Formula	System	Method	Remark	E$_{a}$ from the adsorbed reactant [eV]	Activation barrier for the back reaction starting from separately adsorbed products [eV]	Transition-state energy relative to the gas-phase reactant [eV]
the reaction H2* → 2 H* on Mo(110) precovered with 1.7 (Cp) per nm²	1.75 nm² cell	r2SCAN+rVV10//rev-vdW-DF2	the same calculation in rev-vdW-DF2 missed its lab check on clean surfaces' barriers	0.09	1.18	-0.40